DFT results

Task: estimate the DFT (PBEsol) result for the (10-10) surface of URhIn [P-62m] (18.5 Å film).
Answer: mean nearest-neighbour (NN) spacing 2.754 Å, film thickness (nucleus to nucleus) 16.88 Å and minimum distance between any two atoms 2.659 Å

Task: estimate the r²SCAN+rVV10 result for the orthorhombic La3Pt2NiZnSn2(010) surface [Amm2] (12.9 Å film).
Answer: calculated bandgap energy 0.0 eV

Q: What does r2SCAN meta-GGA give for Mn substituting for Cr in Sc2CrH6 [Fm-3m] (1 in 4) (remark: doubtful: the moment doesn't fit the electron count, so bands are partly filled on this k-mesh)?
A: The calculated largest gap near E_F is 0.654 eV and the calculated ε(lowest unoccupied) − ε(highest occupied) is 0.000 eV.

Task: estimate the DFT (PBEsol) result for neutral antisite Mg on the Rh sublattice (14-fold site) in rhombohedral MgZr3Rh4 [R-3m] (32-atom cell, from the pure elements).
Answer: defect formation energy 1.6 eV

Task: estimate the DFT-LDA result for Pd on the Co site (site 2 of 2) in orthorhombic RhCo2Ni3Al6 [Amm2] (1 in 4).
Answer: DOS within ~0.4 eV of E_F 0.525 states/eV per atom, spin polarisation of the electronic states near the Fermi level 0.38 % and largest on-site spin moment 0.253 μB

Task: estimate the r²SCAN+SOC result for Cd on the Ag site in chalcopyrite AgAlS2 (1 in 8) (remark: doubtful: it includes the strain energy of another functional's geometry).
Answer: energy of substitution 1.1 eV

Q: What does HSE06 hybrid DFT give for orthorhombic Zr2TiSnO8 [C222]?
A: The formation energy referenced to the I-4m2 phases of ZrTiO4 and ZrSnO4 is 0.426 meV/atom.

Task: estimate the PET-OMat-S (machine-learned potential) result for the tetragonal Ag7Al(100) surface [I4/mmm] (6.1 Å film).
Answer: surface energy σ 0.9 J m⁻²

Q: What does HSE06 hybrid DFT give for the rhombohedral InGaNAs(11-20) surface [R3m] (7.4 Å film) (remark: doubtful: it includes the strain energy of another functional's geometry)?
A: The surface energy σ is 0.2 J m⁻².

Task: estimate the r²SCAN+D4 result for a neutral Al vacancy (site 2 of 3) in monoclinic ordered Ga0.25Al0.75N [Cc] (32-atom cell).
Answer: net spin magnetic moment per cell 3 μB and largest on-site spin moment 0.620 μB

Task: estimate the PET-MAD-S 1.6 (machine-learned potential) result for RaCd2As2 [P-3m1].
Answer: E_form -0.7 eV per atom

Task: estimate the PBEsol+D3 result for the tetragonal BeH2(110) surface [I-42d] (11.1 Å film).
Answer: surface energy σ 1.2 J m⁻²

Q: What does HSE06 hybrid DFT give for a slab cut parallel to the (010) plane of PtAg3 (about 8 Å thick ({110} on the underlying cubic axes), with Cd for the outermost Ag)?
A: The E_vac − E_F is 3.8 eV.

Task: estimate the r2SCAN meta-GGA result for a neutral La vacancy in hexagonal LaIr3Pt2 [P6/mmm] (36-atom cell, from the pure elements).
Answer: defect formation energy 6.8 eV

Task: estimate the SCAN+rVV10 result for a neutral Ge vacancy (site 2 of 2) in monoclinic HfTiGe2O8 [P2] (24-atom cell, from the pure elements) (remark: doubtful: it includes the strain energy of another functional's geometry).
Answer: defect formation energy 11.0 eV

Task: estimate the HSE06 hybrid DFT result for a neutral Si vacancy (8-fold site) in tetragonal CaZn4Si3 [P4/mmm] (32-atom cell).
Answer: DOS within ~0.4 eV of E_F 0.174 states/eV per atom

Task: estimate the DFT-LDA result for the cubic CuZnAs(110) surface [F-43m] (6.1 Å film).
Answer: E_vac − E_F 4.9 eV

Task: estimate the r2SCAN meta-GGA result for Mg on the Ni site in B20 NiSi [P213] (1 in 16).
Answer: energy of substitution 2.7 eV

Task: estimate the HSE06 hybrid DFT result for tetragonal Ru4Al3B2 [P4/mmm].
Answer: DOS within ~0.4 eV of E_F 0.152 states/eV per atom

Task: estimate the vdW-DF2 result for a neutral N vacancy (next to 1 C) in monoclinic CoC6N6H8O2 [C2/m] (46-atom cell).
Answer: net spin magnetic moment per cell 4.998 μB and largest on-site spin moment 2.596 μB

Task: estimate the DFT (PBEsol) result for a neutral Mo vacancy (next to 1 C and 2 N) in Ti5Mo3C2N2 [C2] (36-atom cell, from the pure elements).
Answer: defect formation energy 2.9 eV

Q: What does PET-OMat-S (machine-learned potential) give for the rhombohedral TiCo2Al2(11-20) surface [R3m] (6.9 Å film) (remark: doubtful: the cells may differ in a second way, such as a distortion that only some of them made, so their differences needn't come from the stated change)?
A: The surface energy σ is 1.5 J m⁻².

Task: estimate the DFT (PBEsol) result for tetragonal Ti3Co2Al [P4/mmm].
Answer: DOS within ~0.2 eV of E_F 1.000 states/eV per atom, spin polarisation of the electronic states near the Fermi level 9.78 % and largest on-site spin moment 0.225 μB

Q: What does r²SCAN+SOC give for a neutral He interstitial in Pd9Ag2Sn [P4/mmm] (24-atom cell, from the pure elements) (remark: doubtful: it includes the strain energy of another functional's geometry)?
A: The defect formation energy is 3.3 eV.

Task: estimate the DFT-LDA result for the tetragonal BaRuP(100) surface [P4/nmm] (6.0 Å film).
Answer: DOS within ~0.2 eV of E_F 0.836 states/eV per atom

Task: estimate the HSE06 hybrid DFT result for the (001) surface of MgLa2 [Cmcm] (5.7 Å film).
Answer: calculated bandgap energy 0.0 eV

Q: What does MACE-MPA-0 (machine-learned potential) give for tetragonal ScZrBi [P4/nmm]?
A: The c44 is 19.25 GPa and the ν (Hill average) is 0.350.

Q: What does r2SCAN meta-GGA give for the orthorhombic Ag5Sn(010) surface [Cmmm] (12.1 Å film)?
A: The DOS within ~0.2 eV of E_F is 0.380 states/eV per atom.

Q: What does HSE12s give for Mg on the Zn site in tetragonal PtAu2Zn [P4mm] (1 in 8)?
A: The DOS within ~0.4 eV of E_F is 0.245 states/eV per atom.

Task: estimate the DFT (PBEsol) result for the (10-10) surface of Mn2AlO6 [P-31m] (16.3 Å film).
Answer: DOS within ~0.2 eV of E_F 0.401 states/eV per atom, spin polarisation of the electronic states near the Fermi level 98.31 % and largest on-site spin moment 2.268 μB

Q: What does DFT (PBEsol) give for monoclinic MgZn5O6 [C2/m]?
A: The polycrystalline shear modulus in the Voigt-Reuss-Hill approximation is 74.24 GPa, the isotropic Young's modulus in the Voigt–Reuss–Hill (VRH) scheme is 196.0 GPa, the ν (Hill average) is 0.320, the longitudinal sound velocity v_l (polycrystalline) is 6.614 km s⁻¹ and the polycrystalline shear wave velocity is 3.402 km s⁻¹.

Q: What does DFT (PBEsol) give for the orthorhombic YAl(001) surface [Cmcm] (8.8 Å film)?
A: The mean nearest-neighbour (NN) spacing is 2.890 Å, the film thickness (nucleus to nucleus) is 6.718 Å and the minimum distance between any two atoms is 2.706 Å.